| Compound | System | Functional | Remark | Harmonic normal-mode frequency [cm-1] |
|---|---|---|---|---|
| α-cristobalite SiO2(101) with a single-silanol density of 4.9 nm⁻² | band of the Si-O stretch of O bonded to Hf and Si (mixed with the Hf-O stretch of O bonded to Hf and Si; one mode per cell) at the reacting site before the step Hf-O-H* + SiMe3(NMe2) → Hf-O-SiMe3* + HNMe2 (earlier: HfCl4 binds at O-H and loses Cl as HCl, then H2O replaces the grafted group's Cl with OH, releasing HCl (three times)), computational cell 1.6 nm² in area | DFT (PBEsol) | such values missed their lab check in r2SCAN+rVV10 | 1026 |